Calculated properties

According to r²SCAN+SOC, C$_4$H$_4$N$_4$O$_2$ (Pccn, orthorhombic) has a spin splitting of the valence band of 0.00 meV, a valence-band spin-splitting strength α$_v$ of 0.00 eV Å, a conduction-band spin splitting Δ$_c$ of 0.00 meV and a k-linear conduction-band spin-splitting coefficient of 0.00 eV Å.
At the r²SCAN+rVV10 level, Rb$_2$NbPdS$_4$ (Fddd, orthorhombic) shows an average volume per atom of 27.3 Å3/atom.